Computed values

| Crystal | System | Theory | Remark | Mean electronic dielectric constant |
|---|---|---|---|---|
| non-centrosymmetric orthorhombic Pca21 HfO2 with S on 3.12% of the anion positions | fully relaxed Hf32O62S2 supercell | HSE06 | not checked against measurements | 4.60 |
| polar orthorhombic (Pca21) HfO2 with Mg on 3.12% of the cation sites and Mo on 3.12% of the cation sites | stress-free, one quasi-random Hf30MgMoO64 cell | r2SCAN+rVV10 | not checked against measurements | 4.85 |
| Sc,H-codoped t-Hf0.5Zr0.5O2 (P42/nmc) with 6.25% Sc on the cation sublattice and 3.12% H on the anion sublattice | no applied stress, one SQS realization with cell contents Hf15Zr15Sc2O62H2 | HSE06 | not checked against measurements | 4.60 |
| yttrium and phosphorus co-doped tetragonal-phase HfO2 (P42/nmc), at 3.12% and 3.12% of cation sites, respectively | no applied stress, one SQS realization with cell contents Hf30YPO64 | r2SCAN+rVV10 | not checked against measurements; the tetragonal cell is distorted, and is tetragonal only on average; the cell is held, and may deform if free | 4.66 |
| monoclinic (P21/c) ZrO2 with Ge on 3.12% of the cation sites and Sn on 3.12% of the cation sites | stress-free, one quasi-random Zr30GeSnO64 cell | r2SCAN+rVV10 | not checked against measurements | 4.84 |
| tetragonal (P42/nmc) Hf0.25Zr0.75O2 with Gd on 6.25% of the cation sites and compensating vacancies on 1.56% of the O sites | stress-free, one quasi-random Zr23Hf7Gd2O63 cell | r2SCAN+rVV10 | not checked against measurements | 4.96 |
| lanthanum and vanadium co-doped tetragonal-phase HfO2 (P42/nmc), at 3.12% and 3.12% of cation sites, respectively | no applied stress, one SQS realization with cell contents Hf30LaVO64 | r2SCAN+rVV10 | not checked against measurements; the tetragonal cell is distorted, and is tetragonal only on average | 4.78 |